Simulation summary

amorphous InGaZnO₄ quenched at 3 K/ps, In atom (bonded to 6 O; 3.91 Å from the defect) at interstitial H (charge +1; as a hydroxyl; nearest metals Zn at 2.4 Å, In at 2.7 Å, Zn at 2.9 Å, Ga at 3.0 Å and Zn at 3.0 Å) | DFT-r2SCAN (remark: not checked against measurements; a learned potential made the glass; includes a lasting rearrangement of the glass; without the cell's charged background, about 0.2 eV higher per unit of positive charge; with the core hole its sign may differ) | initial-state chemical shift of the In 1s binding energy from its mean in the defect-free film -0.49 eV | In 1s binding energy shift in the initial-state approximation, relative to the same atom without the defect 0.01 eV
amorphous Ga-Zn oxide (Ga:Zn = 1:5), O atom (bonded to 1 Ga and 3 Zn at 1.86 to 2.22 Å), defect-free, quenched sample 2 | r2SCAN with semicore states (remark: such values missed their lab check; a learned potential made the glass) | oxygen-17 quadrupolar coupling C_Q 3.48 MHz